Computed values

PBE0 gives a nitrogen–sulfur defect pair (N$_\text{i}$–S$_\text{O}$) in monoclinic hafnia (remark: S_O–N_i(+3) can rearrange into a lower defect; S_O–N_i(+1) can rearrange into a lower defect; S_O–N_i can rearrange into a lower defect; a level of S_O–N_i may be missing) a trap level E$_t$ − E$_v$ (+3/+1) of 2.28 eV. r²SCAN with HSE06 band edges predicts that a nitrogen dopant on a selenium site in trigonal AgScSe$_2$ (space group P$\bar{3}$m1) has a trap level E$_t$ − E$_v$ (0/-1) of 0.01 eV and a trap depth E$_c$ − E$_t$ (0/-1) of 1.51 eV. DD-RSH-CAM gives a fluorine dopant on an oxygen site in molybdenum(VI) oxide-II (site 2e at 0.6 0.25 0.18) a 300 K emission peak width (FWHM) for capture of a VBM hole by the 0 charge state of 0.64 eV. HSE gives a (110)-oriented surface of cubic KTl$_2$MoF$_6$ (space group Fm$\bar{3}$m) (terminated by 2 F, with KTl$_2$MoF$_2$ beneath, from the bulk band edges) an IP of 4.67 eV.